Relaxed structures from a DFT study of W on In's site in InAl3P4 (P-43m)

They can include metastable forms and reference structures, such as a clean host or a free molecule. Learned potentials proposed many of the starting structures, and made any amorphous part.

A periodic cell (Al18In5P24W, charge +3), relaxed in r2SCAN with forces of up to 0.25 eV/Å left:
48
Lattice="-5.5794 -5.5794 5.5794 -5.5794 5.5794 5.5794 -5.5794 0 -11.1589" pbc="T T T"
Al -8.395 0.097 -8.335
P -7.046 1.482 -6.996
Al -8.326 -2.755 -5.652
W -11.159 -5.559 -5.577
In -5.585 -0.009 -5.545
Al -8.346 2.782 -5.489
P -9.81 -4.21 -4.227
P -7.051 -1.485 -4.122
P -9.698 1.432 -4.121
Al -11.224 -2.756 -2.752
Al -2.827 -0.062 -2.818
Al -8.356 -0.023 -2.781
Al -11.065 2.782 -2.772
Al -5.581 2.767 -2.778
P -7.042 -4.128 -1.485
P -9.682 -1.497 -1.477
P -4.154 -1.445 -1.454
P -7.044 1.444 -1.454
P -12.586 1.483 -1.484
P -9.701 4.146 -1.44
Al -8.367 -2.828 -0.002
In -11.117 -0.006 -0.031
In -5.614 -0.008 0.018
Al -8.367 2.775 -0.002
P -1.345 -1.333 1.344
P -12.577 -1.439 1.446
P -9.692 1.444 1.448
P -7.033 4.151 1.43
P -9.693 -4.128 1.478
P -7.051 -1.494 1.47
P -4.157 1.482 1.479
Al -5.512 -2.758 2.744
Al -13.909 -0.062 2.81
Al -8.379 -0.023 2.774
Al -11.158 2.767 2.769
Al -5.672 2.784 2.764
P -9.683 -1.489 4.113
P -4.103 -1.441 4.098
P -7.037 1.432 4.116
P -6.929 -4.215 4.228
In -11.146 -0.009 5.534
Al -8.387 2.78 5.485
Al -8.411 -2.755 5.649
In -5.574 0.01 5.573
P -9.691 1.479 6.995
P -7.051 -1.433 7.05
Al -8.338 0.095 8.326
P -9.818 -1.332 9.812

A periodic cell (Al18In5P24W, charge +1, atomic moments summing to 1.6 μB), relaxed in r2SCAN with forces of up to 0.20 eV/Å left:
48
Lattice="-5.5794 -5.5794 5.5794 -5.5794 5.5794 5.5794 -5.5794 0 -11.1589" pbc="T T T"
Al -8.37 0.046 -8.362
P -7.044 1.476 -7.015
Al -8.361 -2.782 -5.62
In -5.583 -0.004 -5.566
Al -8.371 2.801 -5.54
P -9.776 -4.19 -4.202
P -7.049 -1.473 -4.13
P -9.698 1.445 -4.12
Al -11.189 -2.784 -2.788
Al -8.362 -0.012 -2.787
Al -2.794 -0.026 -2.792
Al -11.118 2.803 -2.798
Al -5.575 2.779 -2.784
P -7.044 -4.129 -1.474
P -9.695 -1.48 -1.473
P -4.139 -1.454 -1.461
P -7.035 1.447 -1.453
P -12.599 1.477 -1.479
P -9.698 4.133 -1.45
Al -8.367 -2.806 -0.003
In -11.144 -0.003 -0.025
In -5.587 -0.004 0.014
Al -8.367 2.784 -0.002
P -1.387 -1.373 1.382
P -9.7 1.447 1.448
P -7.036 4.138 1.441
P -9.692 -4.128 1.467
P -7.037 -1.478 1.465
P -12.593 -1.45 1.453
P -4.139 1.477 1.475
Al -5.548 -2.786 2.781
Al -13.941 -0.027 2.785
Al -8.372 -0.012 2.78
Al -11.163 2.779 2.776
Al -5.621 2.804 2.792
P -9.684 -1.476 4.12
P -4.111 -1.444 4.106
P -7.038 1.444 4.116
P -6.963 -4.191 4.199
Al -8.364 2.8 5.536
W -5.578 -5.572 5.578
Al -8.375 -2.781 5.615
In -11.149 -0.004 5.555
In -5.576 0.008 5.575
P -7.045 -1.438 7.046
P -9.693 1.475 7.01
Al -8.367 0.047 8.356
P -9.773 -1.373 9.774

A periodic cell (Al18In5P24W, charge -1), relaxed in r2SCAN with forces of up to 0.14 eV/Å left:
48
Lattice="-5.5794 -5.5794 5.5794 -5.5794 5.5794 5.5794 -5.5794 0 -11.1589" pbc="T T T"
P -7.051 1.457 -7.04
Al -8.404 -2.818 -5.592
In -5.59 -0.009 -5.596
Al -8.397 2.802 -5.598
P -9.8 -4.221 -4.224
P -7.055 -1.472 -4.142
P -9.71 1.448 -4.131
Al -11.165 -2.82 -2.825
Al -8.38 -0.012 -2.803
Al -2.779 -0.002 -2.776
Al -11.18 2.804 -2.824
Al -5.587 2.778 -2.797
P -7.054 -4.141 -1.472
P -9.711 -1.477 -1.473
P -4.135 -1.471 -1.472
P -7.046 1.44 -1.458
P -12.621 1.46 -1.476
P -9.708 4.114 -1.469
Al -8.377 -2.804 -0.008
In -11.179 -0.015 -0.024
In -5.578 -0.014 0.001
Al -8.381 2.787 -0.007
P -1.388 -1.37 1.366
P -9.718 1.44 1.445
P -7.05 4.118 1.448
P -9.704 -4.139 1.454
P -12.621 -1.468 1.455
P -7.045 -1.472 1.456
P -4.142 1.458 1.461
Al -5.595 -2.822 2.805
Al -13.98 -0.003 2.757
Al -8.379 -0.01 2.787
Al -2.787 -0.008 2.77
Al -11.175 2.781 2.779
Al -5.582 2.806 2.806
P -9.705 -1.474 4.12
P -4.13 -1.463 4.108
P -7.047 1.447 4.118
P -6.966 -4.218 4.207
P -4.21 4.206 4.197
Al -8.358 -2.816 5.576
In -11.163 -0.009 5.574
In -5.586 -0.008 5.57
Al -8.358 2.804 5.583
W -5.59 5.571 5.566
P -7.049 -1.457 7.031
P -9.706 1.46 7.022
Al -8.394 -0.006 8.371

A periodic cell (Al18In5P24W, charge -1, atomic moments summing to 1.3 μB), relaxed in r2SCAN with forces of up to 0.16 eV/Å left:
48
Lattice="-5.5794 -5.5794 5.5794 -5.5794 5.5794 5.5794 -5.5794 0 -11.1589" pbc="T T T"
P -7.031 1.458 -7.04
Al -8.378 -2.813 -5.589
In -5.569 0.006 -5.585
Al -8.364 2.81 -5.597
P -9.773 -4.214 -4.239
P -7.041 -1.448 -4.14
P -9.695 1.468 -4.135
Al -11.155 -2.83 -2.835
Al -5.589 -2.781 -2.804
Al -13.948 0.01 -2.787
Al -8.37 0.007 -2.801
Al -2.774 0.006 -2.753
Al -11.159 2.822 -2.823
P -7.049 -4.121 -1.477
P -9.697 -1.472 -1.48
P -4.139 -1.457 -1.456
P -12.603 1.475 -1.484
P -7.033 1.457 -1.452
P -9.69 4.131 -1.47
P -15.307 -1.365 -1.402
Al -8.366 -2.785 -0.003
In -11.155 0.001 -0.034
In -5.577 0.003 0.022
Al -8.368 2.8 -0.001
P -12.595 -1.453 1.45
P -1.432 -1.365 1.399
P -9.705 1.455 1.447
P -9.686 -4.12 1.469
P -7.033 -1.469 1.472
P -4.136 1.475 1.48
P -7.044 4.136 1.462
Al -13.963 0.005 2.746
Al -11.148 -2.781 2.796
Al -5.58 -2.832 2.828
Al -8.364 0.007 2.794
Al -2.788 0.011 2.782
Al -5.58 2.824 2.819
P -9.692 -1.451 4.13
P -4.118 -1.461 4.118
P -7.041 1.466 4.133
P -6.966 -4.213 4.233
Al -8.357 -2.812 5.584
In -11.162 0.006 5.573
In -5.575 -0.006 5.574
Al -8.372 2.808 5.594
W -5.58 5.53 5.577
P -7.035 -1.455 7.033
P -9.704 1.455 7.037

A periodic cell (Al18In5P24W, charge -3), relaxed in r2SCAN with forces of up to 0.15 eV/Å left:
48
Lattice="-5.5794 -5.5794 5.5794 -5.5794 5.5794 5.5794 -5.5794 0 -11.1589" pbc="T T T"
P -7.034 1.465 -7.062
P -9.692 -1.459 -7.044
Al -8.401 -2.835 -5.583
In -5.571 0.014 -5.596
Al -8.364 2.821 -5.62
P -9.782 -4.24 -4.262
P -7.049 -1.442 -4.15
P -9.687 1.487 -4.14
Al -11.135 -2.847 -2.872
Al -5.585 -2.752 -2.804
Al -13.94 0.017 -2.777
Al -8.364 0.02 -2.806
Al -2.768 0.038 -2.751
Al -11.176 2.83 -2.837
P -7.036 -4.103 -1.472
P -9.697 -1.462 -1.49
P -4.128 -1.449 -1.463
P -12.593 1.476 -1.477
P -7.027 1.481 -1.462
P -9.688 4.143 -1.488
P -15.298 -1.338 -1.402
Al -8.356 -2.747 -0.007
In -11.141 0.004 -0.031
In -5.575 0.006 0.007
Al -8.364 2.834 -0.008
P -12.591 -1.446 1.444
P -1.422 -1.34 1.386
P -9.696 1.476 1.446
P -9.685 -4.103 1.451
P -7.016 -1.456 1.473
P -4.135 1.479 1.464
P -7.038 4.149 1.465
Al -13.953 0.035 2.734
Al -11.137 -2.752 2.784
Al -8.354 0.017 2.789
Al -2.78 0.018 2.756
Al -5.551 2.837 2.824
Al -5.582 -2.851 2.853
P -9.673 -1.445 4.129
P -7.039 1.487 4.129
P -6.94 -4.238 4.243
Al -8.32 -2.833 5.566
In -11.147 0.012 5.573
In -5.566 0.012 5.565
Al -8.357 2.825 5.606
W -5.573 5.521 5.571
P -7.023 -1.451 7.019
P -9.685 1.463 7.044

A periodic cell (Al18In5P24W, charge -3, atomic moments summing to 0.6 μB), relaxed in r2SCAN with forces of up to 0.13 eV/Å left:
48
Lattice="-5.5794 -5.5794 5.5794 -5.5794 5.5794 5.5794 -5.5794 0 -11.1589" pbc="T T T"
P -7.056 1.466 -7.041
Al -8.408 -2.847 -5.577
In -5.589 0.011 -5.599
Al -8.39 2.843 -5.61
P -9.778 -4.247 -4.212
P -12.607 -1.475 -4.128
P -7.053 -1.455 -4.143
P -9.706 1.481 -4.137
Al -11.137 -2.847 -2.836
Al -5.594 -2.78 -2.793
Al -13.952 -0.021 -2.78
Al -8.378 0.018 -2.812
Al -2.764 0.017 -2.768
Al -11.183 2.843 -2.829
P -7.039 -4.12 -1.454
P -9.697 -1.46 -1.476
P -4.128 -1.457 -1.473
P -12.604 1.46 -1.48
P -7.033 1.461 -1.456
P -9.693 4.127 -1.461
P -15.338 -1.334 -1.393
Al -8.366 -2.777 0.001
In -11.165 -0.004 -0.021
In -5.566 0.001 0.011
Al -8.37 2.799 0
P -1.399 -1.338 1.388
P -9.701 -4.121 1.451
P -12.606 -1.453 1.468
P -7.031 -1.456 1.472
P -9.708 1.46 1.455
P -4.133 1.463 1.477
P -7.042 4.131 1.452
Al -5.593 -2.851 2.827
Al -11.147 -2.781 2.787
Al -13.972 0.018 2.761
Al -8.356 0.02 2.805
Al -2.781 -0.019 2.773
Al -5.557 2.846 2.825
P -9.681 -1.457 4.131
P -4.123 -1.481 4.116
P -7.031 1.48 4.136
P -6.962 -4.244 4.202
Al -8.328 -2.842 5.57
In -11.145 0.009 5.585
In -5.573 -0.019 5.573
Al -8.346 2.84 5.606
W -5.581 5.563 5.575
P -9.68 1.461 7.034

A periodic cell (Al18In5P24W, charge -2, atomic moments summing to 0.3 μB), relaxed in r2SCAN with forces of up to 0.15 eV/Å left:
48
Lattice="-5.5794 -5.5794 5.5794 -5.5794 5.5794 5.5794 -5.5794 0 -11.1589" pbc="T T T"
P -7.053 1.455 -7.049
Al -8.417 -2.843 -5.584
In -5.591 -0.004 -5.598
Al -8.392 2.806 -5.612
P -9.805 -4.246 -4.245
P -7.062 -1.464 -4.147
P -9.712 1.461 -4.138
Al -11.156 -2.848 -2.851
Al -5.602 -2.787 -2.804
Al -8.386 -0.003 -2.808
Al -2.781 0.009 -2.763
Al -11.19 2.812 -2.83
P -7.056 -4.132 -1.472
P -9.716 -1.476 -1.481
P -4.144 -1.469 -1.469
P -7.046 1.449 -1.462
P -12.619 1.46 -1.479
P -9.705 4.119 -1.476
Al -8.378 -2.786 -0.009
In -11.174 -0.011 -0.029
In -5.584 -0.01 0.007
Al -8.38 2.798 -0.006
P -1.425 -1.364 1.385
P -9.715 1.447 1.446
P -9.702 -4.131 1.453
P -12.615 -1.467 1.451
P -7.04 -1.475 1.463
P -4.144 1.461 1.464
P -7.052 4.125 1.455
Al -13.979 0.01 2.744
Al -11.16 -2.787 2.784
Al -5.601 -2.849 2.833
Al -8.372 -0.004 2.79
Al -2.793 -0.004 2.767
Al -5.574 2.814 2.814
P -9.695 -1.469 4.125
P -4.13 -1.473 4.113
P -7.048 1.459 4.127
P -6.958 -4.244 4.226
Al -8.341 -2.841 5.568
In -11.161 -0.005 5.574
In -5.585 -0.015 5.568
Al -8.368 2.806 5.596
W -5.593 5.522 5.57
P -7.044 -1.467 7.025
P -9.706 1.454 7.034
Al -8.386 -0.005 8.374
P -9.758 -1.362 9.757

A periodic cell (Al18In5P24W, charge -2, atomic moments summing to 1.6 μB), relaxed in r2SCAN with forces of up to 0.13 eV/Å left:
48
Lattice="-5.5794 -5.5794 5.5794 -5.5794 5.5794 5.5794 -5.5794 0 -11.1589" pbc="T T T"
P -7.062 1.449 -7.039
Al -8.405 -2.849 -5.586
In -5.594 -0.002 -5.599
Al -8.401 2.829 -5.612
P -9.762 -4.242 -4.195
P -7.061 -1.463 -4.148
P -9.713 1.466 -4.139
Al -11.16 -2.857 -2.832
Al -5.604 -2.788 -2.801
Al -8.387 0.003 -2.812
Al -2.782 -0.004 -2.78
Al -11.184 2.829 -2.829
P -7.049 -4.128 -1.46
P -9.712 -1.473 -1.484
P -4.14 -1.465 -1.472
P -12.617 1.449 -1.491
P -7.043 1.45 -1.46
P -9.704 4.115 -1.465
Al -8.378 -2.787 -0.006
In -11.175 -0.013 -0.032
In -5.581 -0.011 0.01
Al -8.38 2.786 -0.006
P -9.713 -4.127 1.447
P -1.42 -1.361 1.4
P -9.721 1.449 1.446
P -7.052 4.119 1.445
P -12.618 -1.461 1.454
P -7.043 -1.47 1.467
P -4.143 1.452 1.472
Al -5.596 -2.859 2.811
Al -11.16 -2.789 2.782
Al -13.977 -0.003 2.762
Al -8.373 0.004 2.795
Al -2.792 -0.022 2.773
Al -5.576 2.832 2.813
P -9.698 -1.467 4.126
P -4.133 -1.488 4.11
P -7.046 1.465 4.124
P -6.997 -4.24 4.17
Al -8.352 -2.847 5.568
In -11.16 -0.004 5.576
In -5.585 -0.024 5.568
Al -8.359 2.826 5.595
W -5.597 5.564 5.573
P -7.041 -1.482 7.027
P -9.695 1.446 7.021
Al -8.388 -0.026 8.368
P -9.765 -1.355 9.748

A periodic cell (Al18In5P24W, atomic moments summing to 0.8 μB), relaxed in r2SCAN with forces of up to 0.19 eV/Å left:
48
Lattice="-5.5794 -5.5794 5.5794 -5.5794 5.5794 5.5794 -5.5794 0 -11.1589" pbc="T T T"
Al -8.347 0.022 -8.382
P -7.026 1.466 -7.032
Al -8.364 -2.791 -5.608
In -5.565 -0.001 -5.583
Al -8.368 2.799 -5.578
P -9.771 -4.195 -4.224
P -7.035 -1.46 -4.141
P -9.69 1.446 -4.131
Al -11.162 -2.801 -2.812
Al -8.358 -0.007 -2.798
Al -2.769 -0.015 -2.78
Al -11.137 2.806 -2.819
P -7.047 -4.128 -1.486
P -9.691 -1.474 -1.478
P -4.126 -1.46 -1.467
P -7.026 1.449 -1.457
P -12.601 1.473 -1.487
P -9.691 4.125 -1.465
P -15.347 -1.383 -1.386
Al -8.361 -2.8 -0.01
In -11.152 -0.004 -0.034
In -5.569 -0.004 0.007
Al -8.362 2.788 -0.009
P -12.594 -1.457 1.446
P -9.7 1.448 1.439
P -7.032 4.129 1.442
P -9.68 -4.129 1.464
P -7.029 -1.472 1.456
P -4.123 1.471 1.466
Al -11.148 -2.795 2.787
Al -5.564 -2.804 2.792
Al -13.956 -0.016 2.758
Al -8.365 -0.007 2.777
Al -11.158 2.786 2.771
Al -5.589 2.807 2.795
P -9.689 -1.462 4.116
P -4.105 -1.449 4.098
P -7.032 1.446 4.111
P -6.958 -4.196 4.208
Al -8.362 -2.789 5.587
In -11.157 -0.001 5.555
In -5.57 0 5.568
Al -8.354 2.797 5.56
P -6.958 4.2 6.944
P -7.04 -1.444 7.04
P -9.7 1.463 7.012
Al -8.378 0.024 8.362
W -11.149 -0.002 11.147

A periodic cell (Al18In5P24W, atomic moments summing to 2.1 μB), relaxed in r2SCAN with forces of up to 0.17 eV/Å left:
48
Lattice="-5.5794 -5.5794 5.5794 -5.5794 5.5794 5.5794 -5.5794 0 -11.1589" pbc="T T T"
P -7.041 1.465 -7.033
Al -8.368 -2.808 -5.603
In -5.577 0 -5.582
Al -8.359 2.814 -5.576
P -9.765 -4.208 -4.228
P -7.046 -1.46 -4.138
P -9.694 1.469 -4.135
Al -11.168 -2.82 -2.824
Al -5.588 -2.79 -2.804
Al -13.92 0.025 -2.811
Al -8.369 0.001 -2.799
Al -2.792 -0.003 -2.766
Al -11.14 2.824 -2.818
P -7.042 -4.125 -1.472
P -9.695 -1.479 -1.483
P -4.147 -1.452 -1.456
P -12.592 1.478 -1.488
P -7.037 1.453 -1.454
P -9.689 4.137 -1.467
P -15.281 -1.36 -1.426
Al -8.367 -2.794 -0.002
In -11.143 0.001 -0.035
In -5.59 0.001 0.024
Al -8.367 2.796 -0.002
P -12.587 -1.449 1.448
P -1.46 -1.362 1.423
P -9.7 1.452 1.448
P -9.694 -4.124 1.465
P -7.037 -1.476 1.476
P -4.146 1.478 1.483
P -7.045 4.142 1.458
Al -11.149 -2.79 2.797
Al -5.569 -2.821 2.816
Al -13.943 -0.004 2.759
Al -8.366 0.002 2.793
Al -2.815 0.026 2.806
Al -5.599 2.826 2.811
P -9.686 -1.464 4.13
P -4.126 -1.462 4.127
P -7.041 1.468 4.131
P -6.972 -4.208 4.223
Al -8.367 -2.808 5.6
In -11.153 0 5.57
In -5.575 0.004 5.575
Al -8.378 2.812 5.571
W -5.58 5.517 5.579
P -7.028 -1.456 7.024
P -9.696 1.463 7.029

A periodic cell (Al18In5P24W, charge +2, atomic moments summing to 0.8 μB), relaxed in r2SCAN with forces of up to 0.27 eV/Å left:
48
Lattice="-5.5794 -5.5794 5.5794 -5.5794 5.5794 5.5794 -5.5794 0 -11.1589" pbc="T T T"
Al -8.369 0.07 -8.356
P -7.03 1.472 -7.012
P -9.792 4.196 -6.928
Al -8.33 -2.767 -5.646
In -5.566 -0.004 -5.558
Al -8.348 2.785 -5.521
P -9.785 -4.184 -4.249
P -7.04 -1.474 -4.139
P -12.625 -1.439 -4.111
P -9.69 1.435 -4.126
Al -11.197 -2.776 -2.776
Al -2.799 -0.051 -2.806
Al -8.349 -0.018 -2.791
Al -11.086 2.793 -2.794
Al -5.569 2.774 -2.784
P -7.047 -4.127 -1.495
P -9.682 -1.488 -1.483
P -4.144 -1.453 -1.465
P -7.031 1.445 -1.459
P -12.589 1.477 -1.495
P -9.693 4.137 -1.451
Al -8.361 -2.814 -0.01
In -11.126 -0.005 -0.038
In -5.593 -0.006 0.011
Al -8.362 2.778 -0.011
P -12.576 -1.448 1.441
P -9.692 1.445 1.438
P -7.03 4.141 1.427
P -9.677 -4.126 1.473
P -7.037 -1.486 1.46
P -4.141 1.478 1.475
Al -5.528 -2.78 2.753
Al -13.924 -0.052 2.783
Al -8.372 -0.018 2.768
Al -11.158 2.774 2.76
Al -5.642 2.795 2.771
P -9.681 -1.477 4.112
P -4.099 -1.447 4.088
P -7.032 1.435 4.107
P -6.942 -4.186 4.233
In -11.154 -0.007 5.53
Al -8.375 2.783 5.503
W -5.574 -5.572 5.575
Al -8.395 -2.766 5.627
In -5.569 0.006 5.567
P -6.94 4.195 6.916
P -9.696 1.467 6.992
Al -8.358 0.068 8.337

A periodic cell (Al36In11P48W, charge +3), relaxed in r2SCAN:
96
Lattice="5.5794 11.1589 5.5794 5.5794 5.5794 -11.1589 -5.5794 11.1589 -5.5794" pbc="T T T"
P 1.33 18.09 -15.399
Al 2.812 11.145 -13.92
Al 0.077 13.929 -13.915
Al 2.821 16.673 -13.911
P 4.117 12.634 -12.614
P 1.451 15.296 -12.58
P 4.102 18.207 -12.629
P 4.111 23.754 -12.619
W 5.578 5.579 -11.156
In 5.579 11.208 -11.151
In 5.576 16.739 -11.157
Al 2.776 19.521 -11.151
In 5.574 22.304 -11.159
Al 2.756 8.408 -11.069
In -0.003 11.181 -11.142
Al 2.801 13.954 -11.136
In 0.001 16.761 -11.126
P 4.123 9.746 -9.7
P 1.453 12.627 -9.693
P 7.039 12.638 -9.693
P -1.453 15.298 -9.698
P 4.122 15.301 -9.694
P 1.456 18.207 -9.683
P 7.05 18.215 -9.68
P 4.125 20.856 -9.71
P 7.039 23.743 -9.69
Al 8.344 11.146 -8.39
Al -2.776 11.243 -8.387
Al 0.014 13.98 -8.367
Al 5.561 13.952 -8.373
Al 2.782 16.747 -8.357
Al 8.33 16.679 -8.401
Al 5.565 19.528 -8.353
Al 2.8 22.316 -8.385
Al 2.756 5.669 -8.337
Al -0.02 8.407 -8.342
Al 5.499 8.407 -8.339
Al 2.776 11.183 -8.346
P 7.031 9.681 -7.056
P 4.127 23.796 -7.061
P 4.115 7.049 -7.006
P 1.452 9.717 -7.024
P -1.436 12.626 -7.035
P 4.117 12.633 -7.028
P 1.447 15.308 -7.012
P 7.003 15.305 -7.028
P 4.098 18.217 -7.026
P 7.047 20.842 -7.017
P 1.456 20.887 -7.041
P 9.821 18.088 -6.908
Al 8.338 13.936 -5.653
Al -2.768 13.985 -5.653
Al 2.813 2.825 -5.591
In 0.007 5.603 -5.574
Al 2.784 8.405 -5.555
In 0.025 11.182 -5.571
In 5.585 11.177 -5.596
Al 2.785 13.968 -5.572
In -0.021 16.756 -5.567
In 5.54 16.76 -5.578
Al 2.763 19.55 -5.578
Al -2.765 8.348 -5.495
P 9.815 15.404 -4.223
P 1.458 7.049 -4.12
P -1.428 9.715 -4.123
P 4.141 9.731 -4.124
P 1.468 12.629 -4.116
P 7.065 12.645 -4.128
P -1.482 15.259 -4.124
P 4.109 15.308 -4.117
P 1.446 18.226 -4.087
P 6.994 18.21 -4.111
P 4.083 20.883 -4.101
Al 0.084 2.826 -2.815
Al 2.804 5.605 -2.795
Al 0.015 8.374 -2.771
Al 5.581 8.389 -2.787
Al 2.795 11.169 -2.791
Al 0 13.942 -2.796
Al 5.575 13.972 -2.812
Al 2.766 16.737 -2.771
Al -0.082 19.513 -2.814
P 4.126 7.053 -1.455
P 1.46 9.72 -1.452
P 4.128 12.64 -1.477
P 7.048 15.301 -1.484
P 1.45 4.168 -1.448
P 1.445 15.273 -1.447
P 4.091 18.219 -1.446
P 1.348 20.981 -1.34
Al 2.78 8.372 -0.011
In 5.573 11.18 -0.034
Al 2.799 13.946 -0.006
P 4.124 9.725 1.431
P 7.04 12.628 1.421
P 4.136 15.259 1.476

A periodic cell (Al36In11P48W, charge +1, atomic moments summing to 1.6 μB), relaxed in r2SCAN:
96
Lattice="5.5794 11.1589 5.5794 5.5794 5.5794 -11.1589 -5.5794 11.1589 -5.5794" pbc="T T T"
Al 0.036 13.96 -13.949
P 1.455 15.293 -12.599
In 0.001 11.176 -11.152
Al 2.789 19.527 -11.158
In 5.578 22.32 -11.159
Al 2.794 8.374 -11.121
Al 2.795 13.954 -11.15
In 0 16.753 -11.147
P 4.128 9.725 -9.704
P 1.459 12.627 -9.695
P -1.456 15.29 -9.704
P 4.123 15.297 -9.7
P 1.461 18.204 -9.697
P 7.052 18.199 -9.684
P 4.127 20.864 -9.706
P 7.042 23.765 -9.694
Al 2.79 5.62 -8.37
Al -0.012 8.385 -8.358
Al 5.549 8.373 -8.373
Al -2.794 11.2 -8.368
Al 2.787 11.168 -8.362
Al 0.006 13.966 -8.367
Al 5.575 13.956 -8.374
Al 2.785 16.743 -8.361
Al 5.58 19.529 -8.365
Al 2.794 22.321 -8.375
P 4.129 23.795 -7.06
P 4.12 7.048 -7.028
P 1.454 9.71 -7.034
P 7.032 9.686 -7.049
P -1.451 12.627 -7.038
P 4.12 12.631 -7.039
P 1.453 15.295 -7.02
P 7.021 15.296 -7.032
P 4.111 18.212 -7.034
P 7.046 20.847 -7.023
P 1.457 20.874 -7.035
P 9.79 18.115 -6.946
Al 2.801 2.806 -5.591
In 0.005 5.596 -5.577
Al 2.791 8.387 -5.572
W -5.578 11.159 -5.576
In 0.011 11.175 -5.578
In 5.586 11.172 -5.593
Al -2.794 13.952 -5.609
Al 2.79 13.957 -5.573
Al 8.373 13.961 -5.613
In -0.014 16.752 -5.572
In 5.565 16.756 -5.579
Al 2.776 19.537 -5.573
Al -2.792 8.38 -5.541
P -4.208 12.537 -4.207
P 9.786 15.372 -4.204
P 1.463 7.048 -4.12
P -1.441 9.715 -4.124
P 4.139 9.716 -4.127
P 1.461 12.625 -4.117
P 7.06 12.637 -4.133
P -1.471 15.266 -4.126
P 4.123 15.296 -4.122
P 1.444 18.216 -4.096
P 7.021 18.208 -4.117
P 4.1 20.877 -4.111
Al 0.037 2.794 -2.784
Al -2.78 5.569 -2.78
Al 2.796 5.589 -2.791
Al 0.007 8.375 -2.783
Al 5.584 8.377 -2.788
Al -2.79 11.134 -2.789
Al 2.797 11.164 -2.794
Al -0.001 13.948 -2.789
Al 5.583 13.958 -2.802
Al 2.782 16.742 -2.784
Al -0.037 19.541 -2.784
P 1.455 4.144 -1.451
P -1.463 7.048 -1.462
P 4.12 7.051 -1.458
P 1.459 9.717 -1.457
P -1.473 12.62 -1.471
P 4.123 12.632 -1.466
P 1.452 15.284 -1.452
P 7.046 15.297 -1.477
P -1.465 18.188 -1.463
P 4.097 18.217 -1.449
P 1.374 20.951 -1.371
In 0 5.606 0
Al 2.783 8.375 -0.004
In 0 11.165 0.001
In 5.578 11.175 -0.013
Al 2.791 13.949 0.002
P 4.125 9.716 1.442
P 7.04 12.63 1.442
P 1.462 7.045 1.463
P 4.135 15.267 1.467
Al 2.78 5.568 2.782
Al 2.792 11.135 2.794

A periodic cell (Al36In11P48W, charge -1), relaxed in r2SCAN:
96
Lattice="5.5794 11.1589 5.5794 5.5794 5.5794 -11.1589 -5.5794 11.1589 -5.5794" pbc="T T T"
P 1.454 15.282 -12.615
Al 2.784 13.951 -11.163
In -0.001 16.747 -11.171
Al 2.79 19.532 -11.163
P 4.123 9.705 -9.704
P 1.458 12.616 -9.702
P -1.452 15.286 -9.71
P 4.126 15.283 -9.706
P 1.46 18.198 -9.7
P 4.128 20.866 -9.707
Al 5.583 8.343 -8.391
Al 2.789 11.151 -8.373
Al -0.004 13.947 -8.37
Al 5.586 13.954 -8.364
Al 2.79 16.735 -8.367
Al 5.585 19.531 -8.369
Al 2.793 22.32 -8.368
Al 5.569 25.135 -8.402
P 4.122 23.791 -7.051
P 4.113 7.041 -7.042
P 1.449 9.706 -7.032
P 7.029 9.696 -7.044
P -1.462 12.621 -7.047
P 4.117 12.62 -7.042
P 1.45 15.286 -7.03
P 7.038 15.282 -7.03
P 4.119 18.201 -7.039
P 1.454 20.867 -7.032
P 7.041 20.856 -7.029
P 9.787 18.11 -6.949
Al 2.789 8.367 -5.584
In -0.012 11.169 -5.582
In 5.592 11.171 -5.584
Al -2.813 13.922 -5.576
Al 2.791 13.952 -5.578
Al 8.405 13.975 -5.566
In 5.589 16.747 -5.581
In -0.004 16.751 -5.567
Al 2.791 19.532 -5.574
Al 8.387 19.504 -5.58
In 5.573 22.322 -5.584
P -4.211 12.527 -4.21
P 9.81 15.384 -4.227
P 1.457 7.037 -4.121
P -1.455 9.704 -4.126
P 4.129 9.707 -4.132
P 1.458 12.619 -4.119
P 7.05 12.629 -4.122
P -1.464 15.275 -4.132
P 4.127 15.288 -4.125
P 1.457 18.209 -4.108
P 7.037 18.196 -4.116
P 4.119 20.868 -4.118
Al 2.787 5.572 -2.79
Al -0.004 8.371 -2.795
Al 5.581 8.373 -2.789
Al -2.815 11.162 -2.814
Al 2.792 11.155 -2.79
Al -0.004 13.954 -2.789
Al 5.584 13.952 -2.788
Al -2.787 16.732 -2.787
Al 2.79 16.741 -2.787
Al 8.395 16.721 -2.818
Al 5.579 19.524 -2.794
Al 0.012 19.555 -2.753
Al 2.761 22.302 -2.764
P 1.455 4.125 -1.458
P -1.462 7.038 -1.462
P 4.118 7.041 -1.462
P 1.454 9.704 -1.454
P -1.469 12.62 -1.47
P 4.119 12.621 -1.46
P 1.452 15.286 -1.451
P 7.04 15.288 -1.459
P -1.465 18.196 -1.464
P 4.106 18.212 -1.458
P 1.354 20.961 -1.348
W -0.001 0.02 -0.003
In -0.001 5.579 -0.002
Al 2.794 8.373 0.006
In -0.001 11.169 -0.002
In 5.578 11.167 0.01
Al 8.366 13.946 0
Al 2.79 13.951 0.007
In 5.573 16.744 -0.006
In 0 16.761 0.001
Al 2.758 19.555 -0.008
P 1.459 7.036 1.46
P 4.128 9.701 1.457
P 1.466 12.614 1.466
P 7.043 12.617 1.456
P 4.131 15.276 1.462
P 1.464 18.196 1.465
Al 2.815 11.16 2.815
Al 5.579 13.922 2.807
Al 2.787 16.73 2.787
